Formula  Space group  Case  Theory  Remark  γ$_{surf}$ [J/m2]
MgSc2Fe  P4/mmm  (110) surface, 8.8 Å film  MACE-MPA-0 (machine-learned potential)  -  1.2
L12 Pt$_3$In(311) surface  Pm-3m, #221  film thickness 6.0 Å  DFT-r2SCAN  -  1.7
NiAgCu2In2  P3m1  (11-20) surface, 4.4 Å film  DFT-r2SCAN  -  0.9
La$_5$FeAg$_2$(010) surface  Pbam, #55  film thickness 18.3 Å  DFT-r2SCAN  doubtful: it includes the strain energy of another functional's geometry  0.7
Y$_2$ScGe$_2$(100) surface  P4/mbm, #127  film thickness 14.5 Å  HISS  doubtful: it includes the strain energy of another functional's geometry  1.6
Au5Al  P-62m  (10-10) surface, 4.3 Å film  DFT-HSE06  doubtful: it includes the strain energy of another functional's geometry  1.0
SrHfPt(100) surface  P4/nmm, #129  film thickness 7.0 Å  DFT-r2SCAN  -  1.2
copper germanide(311) surface  Pm-3m, #221  film thickness 4.4 Å  GAM  doubtful: it includes the strain energy of another functional's geometry  1.2
VMo$_4$(0001) surface  R-3m, #166  film thickness 8.9 Å  DFT-HSE06  doubtful: it includes the strain energy of another functional's geometry  3.5
L12 Cu$_3$Zn(111) surface  -  film thickness 4.2 Å  DFT-HSE06  doubtful: it includes the strain energy of another functional's geometry  1.1
Pt$_5$Cu(110) surface  P4/mmm, #123  film thickness 3.9 Å  vdW-DF3-opt2  doubtful: it includes the strain energy of another functional's geometry  2.2
Ti5NbCo4  P4/mmm  (110) surface, 8.3 Å film  PET-OMat-S (machine-learned potential)  -  1.7
MgPb$_2$S$_2$Se(10-10) surface  P-3m1, #164  film thickness 14.0 Å  r²SCAN+rVV10  -  0.6
Mn$_2$SnF$_6$(11-20) surface  P-31m, #162  film thickness 5.5 Å  DFT-HSE06  -  0.2
Ti3MoCo2  P4/mmm  (101) surface, 11.4 Å film  HISS  doubtful: it includes the strain energy of another functional's geometry  2.7
Pd2AuSn4  R-3m  (0001) surface, 9.2 Å film  r²SCAN+rVV10  doubtful: it includes the strain energy of another functional's geometry  1.1